{"formula": "Q³ α-cristobalite SiO2(101) surface (4.9 SiOH nm⁻²)", "case": "band of the antisymmetric Si-O stretch of O bonded to two Si (one mode per cell) at the reacting site before the step O-SiMe3* + SiH(NMe2)3 → O-SiH(NMe2)2* + SiMe3(NMe2) (earlier: SiMe3(NMe2) binds at O-H and loses NMe2 as HNMe2), simulation cell of 1.6 nm²", "xc": "rev-vdW-DF2", "mean length of the stretching bonds [Å]": 1.640}